First-principles data

Sr₃Au₂Sn (space group P4/mmm, no. 123)
functional: r2SCAN
remark: without LO-TO splitting
top zone-centre optical mode: 136 cm^-1

W5Ag3 (space group Immm)
functional: PET-OMat-S (machine-learned potential)
remark: without LO-TO splitting
top zone-centre optical mode: 203 cm^-1